First-principles data

rhombohedral Sc₅Al₂N₇ [R3̄m] by MACE-MPA-0 (machine-learned potential) -> shear modulus (Hill average) 146.0 GPa, Young's modulus (Hill average) 356.8 GPa, elastic constant C11 424.8 GPa, elastic constant C12 127.3 GPa, elastic constant C13 87.32 GPa, elastic constant C33 471.4 GPa
trigonal Ga₂AlPAs₂ [P3m1] by GGA-PBE -> bulk modulus 68 GPa